First-principles data

Within r2SCAN with HSE06 band edges, a Ca monovacancy in Ca4(CN2)N2 in Pnma, no. 62 (site 4c at 0.38 0.25 0.88) is found to have a (-1/-2) charge transition level above the VBM of 1.31 eV and a (-1/-2) charge transition level below the CBM of 1.48 eV. Within HSE, the H interstitial in HfS2 (hafnium disulphide) in P63/mmc, no. 194 is found to have a (+1/0) charge transition level above the VBM of 1.85 eV and a (+1/0) charge transition level below the CBM of 0.03 eV. Within r2SCAN with HSE06 band edges, a native Ga interstitial in orthorhombic perovskite YGaO3 (remark: further charges may be stable) is found to have a (+3/+2) charge transition level above the VBM of 3.89 eV, a (+3/+2) charge transition level below the CBM of 1.93 eV, a (+2/+1) charge transition level above the VBM of 4.87 eV and a (+2/+1) charge transition level below the CBM of 0.95 eV. Within r2SCAN with HSE06 band edges, a Zn monovacancy in ordered Mg0.8Zn0.2O in C2/m, no. 12 (remark: further charges may be stable) is found to have a (-1/-2) charge transition level above the VBM of 1.50 eV and a (-1/-2) charge transition level below the CBM of 3.90 eV. Within r2SCAN with HSE06 band edges, Al substituting for Si in 9R-barium metasilicate (site 6c at 0 0 0.38) (remark: further charges may be stable; Its formation energy is below zero at every Fermi level, so either the crystal takes up this defect in bulk, or a competing phase that would limit it isn't listed) is found to have a (0/-1) charge transition level above the VBM of 0.98 eV and a (0/-1) charge transition level below the CBM of 4.33 eV. Vanadium substituting for Cd in Cd4BeS5 in I-4, no. 82 was studied in r2SCAN with HSE06 band edges, where its (+2/+1) charge transition level above the VBM equals 0.22 eV, its (+2/+1) charge transition level below the CBM equals 2.37 eV, its (+1/0) charge transition level above the VBM equals 1.89 eV and its (+1/0) charge transition level below the CBM equals 0.70 eV. Within r²SCAN, the F–Zn complex (F_N–Zn_Ga) in wurtzite gallium(III) nitride in P63mc, no. 186 is found to have a (+1/-1) charge transition level above the VBM of 2.55 eV. Within r2SCAN+rVV10 with HSE06 band edges, a Cd monovacancy in ordered Mg0.2Cd0.8S in R3m, no. 160 (site 3a at 0 0 0.8) (remark: further charges may be stable) is found to have a (+2/0) charge transition level above the VBM of 0.60 eV, a (+2/0) charge transition level below the CBM of 1.78 eV, a (-1/-2) charge transition level above the VBM of 1.27 eV and a (-1/-2) charge transition level below the CBM of 1.12 eV. Within HSE, Li on Ca's site in CaGaO(BO3) in Ccc2 (remark: further charges may be stable) is found to have a (+1/-1) charge transition level above the VBM of 1.17 eV and a (+1/-1) charge transition level below the CBM of 4.69 eV. Within r2SCAN with HSE06 band edges, Al on C's site in 21R-SiC in R3m (site 3a at 0 0 0.27) (remark: further charges may be stable) is found to have a (+3/+2) charge transition level above the VBM of 0.85 eV, a (+3/+2) charge transition level below the CBM of 1.89 eV, a (+2/+1) charge transition level above the VBM of 0.86 eV, a (+2/+1) charge transition level below the CBM of 1.87 eV, a (+1/0) charge transition level above the VBM of 1.50 eV and a (+1/0) charge transition level below the CBM of 1.24 eV. Vanadium substituting for Hf in Ba4Hf3O10 in I4/mmm, no. 139 (site 4e at 0 0 0.14) was studied in r2SCAN with HSE06 band edges, where its (+1/0) charge transition level above the VBM equals 2.22 eV, its (+1/0) charge transition level below the CBM equals 2.97 eV, its (0/-1) charge transition level above the VBM equals 3.16 eV, its (0/-1) charge transition level below the CBM equals 2.03 eV, its (-1/-2) charge transition level above the VBM equals 4.08 eV and its (-1/-2) charge transition level below the CBM equals 1.11 eV. Within r2SCAN+rVV10 with HSE06 band edges, the Cr interstitial in ZnTe (zinc telluride) in F-43m, no. 216 is found to have a (+2/+1) charge transition level above the VBM of 0.20 eV and a (+2/+1) charge transition level below the CBM of 2.12 eV. Se vacancy in SrTeSe2 in Pm (site 2c at -0.01 0.25 0.65) was studied in r2SCAN+rVV10 with HSE06 band edges (remark: further charges may be stable), where its (+2/0) charge transition level above the VBM equals 0.04 eV, its (+2/0) charge transition level below the CBM equals 0.90 eV, its (0/-2) charge transition level above the VBM equals 0.64 eV and its (0/-2) charge transition level below the CBM equals 0.30 eV. Cl on O's site in MoO3 in Pna21 (site 4a at 0.25 0.27 0.04) was studied in HSE (remark: further charges may be stable), where its (+1/0) charge transition level above the VBM equals 2.71 eV and its (+1/0) charge transition level below the CBM equals 0.36 eV. A Ge-on-Mg antisite in ilmenite-type magnesium metagermanate was studied in DD-RSH-CAM (remark: further charges may be stable), where its (+2/0) charge transition level above the VBM equals 5.28 eV and its (+2/0) charge transition level below the CBM equals 2.40 eV. Within r2SCAN with HSE06 band edges, F substituting for O in CsNa8B21O36 in I-4, no. 82 (site 8g at 0.1 0.79 0.96) is found to have a (+1/-1) charge transition level above the VBM of 4.93 eV and a (+1/-1) charge transition level below the CBM of 1.62 eV. The Mg–Ti complex (Mg_Si–Ti_Si) in beta-silicon nitride in P63/m, no. 176 was studied in HSE, where its (0/-1) charge transition level above the VBM equals 1.07 eV, its (0/-1) charge transition level below the CBM equals 4.70 eV, its (-1/-2) charge transition level above the VBM equals 1.33 eV and its (-1/-2) charge transition level below the CBM equals 4.45 eV. Al substituting for Dy in bixbyite dysprosia (site 8a at 0 0 0) was studied in r2SCAN with HSE06 band edges (remark: further charges may be stable; 4f levels left out), where its (+1/0) charge transition level above the VBM equals 1.06 eV and its (+1/0) charge transition level below the CBM equals 4.43 eV. The H interstitial in BiPS4 (bismuth thiophosphate) in Ibca, no. 73 was studied in r2SCAN+rVV10 with HSE06 band edges, where its (+1/-1) charge transition level above the VBM equals 2.05 eV and its (+1/-1) charge transition level below the CBM equals 0.23 eV. Within DD-RSH-CAM, Na on Hf's site in HfO2 in Pca21 (remark: further charges may be stable) is found to have a (+1/0) charge transition level above the VBM of 1.56 eV, a (+1/0) charge transition level below the CBM of 5.63 eV, a (0/-1) charge transition level above the VBM of 1.82 eV, a (0/-1) charge transition level below the CBM of 5.36 eV, a (-1/-3) charge transition level above the VBM of 2.22 eV and a (-1/-3) charge transition level below the CBM of 4.97 eV. A N monovacancy in Si2N2O (disilicon dinitride oxide) in Cmc21, no. 36 was studied in PBE0 (remark: v_N can rearrange into a lower defect; at or just beyond a band edge in HSE06), where its (-2/-3) charge transition level above the VBM equals 7.13 eV and its (-2/-3) charge transition level below the CBM equals 0.23 eV. Within HSE, F substituting for Se in ordered BeTe0.5Se0.5 in I-42d, no. 122 (remark: further charges may be stable) is found to have a (+1/-1) charge transition level above the VBM of 2.20 eV and a (+1/-1) charge transition level below the CBM of 0.76 eV. A native Te interstitial in Ba2OTe in P4/nmm, no. 129 was studied in DD-RSH-CAM (remark: further charges may be stable), where its (+2/+1) charge transition level above the VBM equals 0.80 eV, its (+2/+1) charge transition level below the CBM equals 2.40 eV, its (+1/0) charge transition level above the VBM equals 0.99 eV, its (+1/0) charge transition level below the CBM equals 2.21 eV, its (0/-2) charge transition level above the VBM equals 2.74 eV and its (0/-2) charge transition level below the CBM equals 0.46 eV. Within r2SCAN+rVV10 with HSE06 band edges, a Sm-on-Cs antisite in CsSmSiS4 in P212121, no. 19 (remark: 4f levels left out) is found to have a (+2/+1) charge transition level above the VBM of 2.42 eV, a (+2/+1) charge transition level below the CBM of 1.40 eV, a (+1/0) charge transition level above the VBM of 2.84 eV and a (+1/0) charge transition level below the CBM of 0.98 eV. A S monovacancy in monoclinic gallium sesquisulfide in Cc, no. 9 (site 4a at 0.2 0.09 0.63) was studied in HSE (remark: further charges may be stable), where its (+2/0) charge transition level above the VBM equals 0.63 eV, its (+2/0) charge transition level below the CBM equals 2.32 eV, its (0/-2) charge transition level above the VBM equals 2.51 eV and its (0/-2) charge transition level below the CBM equals 0.43 eV. Zr substituting for Y in Ba2Y2O5 in C2/m, no. 12 was studied in r2SCAN with HSE06 band edges, where its (+1/0) charge transition level above the VBM equals 4.32 eV and its (+1/0) charge transition level below the CBM equals 0.03 eV. Within DD-RSH-CAM, F substituting for S in Sr3Te2S in I4/mmm, no. 139 (remark: further charges may be stable) is found to have a (+1/0) charge transition level above the VBM of 2.63 eV and a (+1/0) charge transition level below the CBM of 0.40 eV. Within HSE, a native Si interstitial in monoclinic lanthanum oxyorthosilicate is found to have a (+4/+2) charge transition level above the VBM of 3.58 eV, a (+4/+2) charge transition level below the CBM of 2.66 eV, a (+2/0) charge transition level above the VBM of 4.12 eV, a (+2/0) charge transition level below the CBM of 2.11 eV, a (0/-2) charge transition level above the VBM of 4.35 eV and a (0/-2) charge transition level below the CBM of 1.88 eV. F on O's site next to Sb on Ge's site in rutile GeO2 in P42/mnm was studied in PBE0, where its (+2/0) charge transition level above the VBM equals 3.72 eV. Within HSE, the Ge–Nb complex (Ge_Zr–Nb_Zr) in monoclinic zirconium dioxide is found to have a (+2/+1) charge transition level above the VBM of 0.34 eV, a (+2/+1) charge transition level below the CBM of 4.87 eV, a (+1/-1) charge transition level above the VBM of 3.58 eV, a (+1/-1) charge transition level below the CBM of 1.63 eV, a (-1/-2) charge transition level above the VBM of 4.17 eV and a (-1/-2) charge transition level below the CBM of 1.04 eV. Within r2SCAN with HSE06 band edges, a N monovacancy in Ga7BN8 in Cm, no. 8 (site 4b at 0.08 0.28 0.53) (remark: further charges may be stable) is found to have a (+2/+1) charge transition level above the VBM of 0.28 eV and a (+2/+1) charge transition level below the CBM of 3.12 eV. Al substituting for Si in SiO2 (silicon dioxide) in I-42d, no. 122 was studied in HSE (remark: further charges may be stable), where its (0/-1) charge transition level above the VBM equals 1.61 eV and its (0/-1) charge transition level below the CBM equals 6.10 eV.